crystal  symmetry  system  theory  remark  result
gaseous Ta(NEt2)2  -  name: bis(diethylamido)tantalum  ωB97M-V//ωB97X-D3(BJ)  not checked against measurements; a ground state's spin is unsure  EA (adiabatic) 0.09 eV; first VDE of the corresponding monoanion 0.23 eV
CH3I(ads) on Ir(111)  -  -  rev-vdW-DF2  this method missed its lab check on binding energies  free energy of adsorption with harmonic vibrational contributions at 200 °C and 10 Pa 0.09 eV; free energy of adsorption with harmonic vibrational contributions at 300 °C and 10 Pa 0.31 eV; free energy of adsorption with harmonic vibrational contributions at 400 °C and 10 Pa 0.53 eV
TaN(001)/amorphous SiO2/TaN(001) structure with its oxygen content raised by 4.0 atoms per nm²  -  IF1  PBEsol  one small model of the interface; the same calculation in HSE06 failed its lab check on electron barriers  valence band offset between the electrode Fermi level and the oxide VBM 3.00 eV
elementary step SiFI2* + * → SiI2* + F* on tetragonal MoSi2(112) with Si termination  -  -  harmonic transition-state theory on RPBE//rev-vdW-DF2  only an estimate, as no saddle converged  log10(kf/s⁻¹) at 200 °C 7.0; log10(kf/s⁻¹) at 300 °C 8.0; log10(kf/s⁻¹) at 400 °C 8.7
O_i in a-In-Ga-Zn-O (In:Ga:Zn = 2:3:1)  -  at a site where it rests at charge 0 as a peroxide ion, with O bonded to Ga at 1.93 Å, In at 2.18 Å, In at 2.41 Å, and O bonded to Ga at 2.04 Å, Ga at 2.25 Å  HSE06  a learned potential made the glass; not checked against measurements, and a related check on crystals missed; a single hole may be bound too weakly; one site in one model  (0/1-) charge transition level below the CBM 0.94 eV; (1-/2-) charge transition level below the CBM 1.46 eV; (0/1-) charge transition level above the VBM 1.79 eV; (1-/2-) charge transition level above the VBM 1.27 eV
ordered Hf0.5Zr0.5O2  P2_1, #4  Mg_{i} defect, ordered compound, μi set to the pure elements  r2SCAN with HSE06 band edges  a lower state may be missing; not checked against measurements  defect formation enthalpy with the Fermi energy at midgap 0.43 eV; preferred defect charge q with the electron chemical potential at mid-gap 2 e
amorphous InGaZnO4  -  Ga atom (bonded to 4 O; 2.25 Å from the defect) at interstitial H (charge -1; as a hydroxyl; nearest metals Ga at 2.2 Å, Ga at 2.5 Å, Ga at 2.7 Å, Zn at 2.8 Å and In at 3.0 Å)  r2SCAN  such values missed their lab check; a learned potential made the glass; metals trap two of the electrons, and in HSE06 such forms are almost never as stable as charge +1; includes a lasting rearrangement of the glass  gallium-71 quadrupolar coupling C_Q 13.9 MHz; quadrupolar asymmetry parameter ηQ 0.65
Sb_Zr in a-Zr61Ni39  -  site-averaged  r2SCAN  not checked against measurements; a learned potential made the glass; only 2 sites gave a value  substitution energy with bulk Sb and bulk Zr as reference states -0.87 eV
Si(001)-(2×1):H with one As atom immediately below the reaction site, which is itself not part of the H coverage  -  reaction SiH2Cl2(g) → SiH2Cl* + Cl* (dissociative adsorption) at the two atoms of one dimer (bare Si and bare Si), lateral cell area of 2.36 nm²  transition-state theory on RPBE//r2SCAN+rVV10  r2SCAN+rVV10 missed its lab check on barriers; a barrierless path may exist  log10(rate/s⁻¹) per free site from the gas at 1 Torr, 400 °C -4.2; log10(rate/s⁻¹) per free site from the gas at 1 Torr, 600 °C -2.9; log10(rate/s⁻¹) per free site from the gas at 1 Torr, 800 °C -2.0; log10(rate/s⁻¹) per free site from the gas at 1 Torr, 1000 °C -1.4
zinc-blende Si0.5Ge0.5  F-43m, #216  Co_{Si} defect, ordered alloy, lowest-energy configuration for each charge state  HSE06  it may have changed its form; not checked against measurements  formation energy at +1% strain under [110] uniaxial stress relative to the unstrained crystal, charge state 0, energetically most favourable orientation -55 meV
gas-phase dissociation InCl2(NMe2)⁺ → InCl(NMe2)⁺ (as loosely held pieces) + Cl  -  -  ωB97M-V//ωB97X-D3(BJ)  not checked against measurements  dissociation energy (T = 0 K) 1.06 eV
polar orthorhombic (Pca21) ZrO2 with Ge on 6.25% of the cation sites  -  (001) film at -1% biaxial strain, one quasi-random Zr30Ge2O64 cell, uniform polarization reversal through the tetragonal structure  r2SCAN+rVV10  -  average anion displacement during polarization switching, measured against the cations 0.501 angstrom; effective anion charge averaged over the switching path -1.98 e
C penetration into Nb(110)  -  θ_C = 1.6 atoms/nm², lowest surface minimum → lowest subsurface minimum ≤ 2.15 Å deep  RPBE on rescaled rev-vdW-DF2 geometries  -  energy barrier for the entire pathway, neglecting zero-point vibrational energy 1.14 eV
Al(C2H5)3* → Al(C2H5)2* + C2H5* on Al-terminated RuAl(100)  -  -  optB88-vdW//rev-vdW-DF2  the same calculation in rev-vdW-DF2 missed its lab check  activation energy from the adsorbed reactant 0.74 eV; transition-state energy relative to the gas-phase reactant -0.95 eV
saddle point for the gas-phase MoO2Br2 + SiH4 → MoO(SiH3)(OH)Br2 addition  -  singlet-state reaction  ωB97X-D3(BJ)  -  H···Si separation in the bond undergoing cleavage 1.88 angstrom; Mayer bond order of the breaking H–Si bond 0.26; distance between the Mo and Si atoms of the bond being made 2.73 angstrom; BO_Mayer(Mo–Si) of the forming bond 0.67; distance between the H and O atoms of the bond being made 1.27 angstrom; BO_Mayer(H–O) of the forming bond 0.40
CoCl2(s)  R-3m  etch reaction CoCl2(s) + HBr(g) → CoClBr(g) + HCl(g)  ωB97M-V//r2SCAN+rVV10  only r2SCAN+rVV10 has a lab check's verdict  energy change of the overall reaction per etched atom 2.25 eV
methylated a-SiO2 (SiOCH model) with 2.8 Si-CH3 and 1.4 OH per nm²  -  reaction O-[C4H12NSi]* + Ru(EtCp)(dmpd) → O-Ru(EtCp)* + [C4H12NSi]dmpd (Ru(EtCp)(dmpd) = (2,4-dimethylpentadienyl)(ethylcyclopentadienyl)ruthenium) at a full inhibitor layer of bis(dimethylamino)dimethylsilane (bound by SiMe2(NMe2)2 + H* → SiC4H12N* + C2H7N; 0.7 per nm²), 1.45 nm² surface unit cell, gas-phase pressure of 10 Pa  transition-state theory on optB88-vdW//r2SCAN+rVV10  not checked against measurements; a higher saddle may lie on the way; one patch of a glass that a learned potential made; the slab may have a lower form; with estimated vibrations  log10 of the rate constant from the adsorbed state in s⁻¹ at 250 °C -17.1
interstitial O in amorphous Ga-Zn oxide (Ga:Zn = 1:2)  -  at a site where it rests at charge 0 as a peroxide ion, with O bonded to Ga at 1.89 Å, Zn at 2.03 Å, and O bonded to Zn at 2.05 Å, Zn at 2.23 Å, Zn at 2.24 Å  DD-PBE0  a learned potential made the glass; not checked against measurements, and a related check on crystals missed; one site in one model  (0/2-) charge transition level below the CBM 1.89 eV; (0/2-) charge transition level above the VBM 2.09 eV
a 2-atom Mo cluster on hydroxylated α-Al2O3(0001), with 15.3 bridging OH per nm²  -  lowest form found, unreacted with the surface  rev-vdW-DF2  the same calculation in r2SCAN+rVV10 missed its lab check  energy per metal atom referenced to the bulk phase of the metal 3.91 eV; cluster binding energy per atom with respect to atoms in vacuum (> 0 if bound) 2.85 eV
freestanding (011)-oriented HfO2 thin film 8 cation layers thick, cut from the ferroelectric orthorhombic Pca2_1 phase  -  polarization along c, 1 OH⁻ adsorbed on the positive surface and 1 H⁺ on the negative surface per 37 Å² cell  r2SCAN+rVV10  not checked against measurements  specific surface energy (mean of both faces, relative to the crystal and free H2O at 0 K) 1.47 J/m^2; excess energy over the bulk monoclinic (P21/c) polymorph and free H2O molecules at 0 K 471.8 meV per cation; polymorph energy of the bulk from which the slab was cut, measured from the monoclinic (P21/c) bulk 44.8 meV per cation
CSL Σ5 symmetric tilt grain boundary on (210), tilt axis [001], in fcc Al  -  -  RPBE  not checked against measurements  work of separation, W_sep 1.36 J/m^2
cleavage of Al(C2H5)3Cl* into Al(C2H5)2Cl* and C2H5* on γ-TiAl(110) terminated by Al  -  -  optB88-vdW//rev-vdW-DF2  this method puts whole depositions too far uphill  ΔrE for separately adsorbed species -0.33 eV
solid Mo(C6H9N2O)2O2 (C6H9N2O has SMILES CC(C)([O-])n1cccn1)  -  molecular crystal, space group Cc, 2 formula units per primitive cell  PBE0-D4//rev-vdW-DF2  the same calculation in rev-vdW-DF2 missed its lab check on differences between like compounds  E_sub (no ZPE or thermal corrections) 145.5 kJ/mol; subl. enthalpy (298 K, ΔE_static − 2RT approximation) 140.5 kJ/mol; change in D4 dispersion energy on sublimation (static, gas minus crystal) 117.5 kJ/mol
Pt  Fm-3m  Sn on Pt's site  PBEsol  this method missed its lab check  one third of the trace of the isotropic elastic dipole tensor, Tr(P)/3 (positive if the defect expands the lattice) 7.0 eV